Computed values

Crystal & Symmetry & Case & Functional & Remark & net spin magnetization integrated over the cell [μB] & Highest spin magnetic moment among all atomic sites [μB] \\
\hline
trigonal ordered Cd0.5Zn0.5S & No. 156 & gold-for-cadmium substitution (site 1 of 2), 25% Au doping & PBEsol+D3(BJ) & doubtful & 0.073 & 0.023 \\
monoclinic TaNbO5 & No. 6 & neutral oxygen vacancy (site 5 of 5), supercell of 28 atoms & vdW-DF-C09 & doubtful: the moment doesn't fit the electron count, so bands are partly filled on this k-mesh & 1.258 & 0.537 \\
WZ AlAs & - & neutral arsenic vacancy, supercell of 72 atoms & PBE+D3 & doubtful & 0.500 & 0.122 \\
rhombohedral Mg2SnSiO6 & No. 146 & antimony-for-silicon substitution, 1/4 substitution & revTPSS & - & 0.926 & 0.220 \\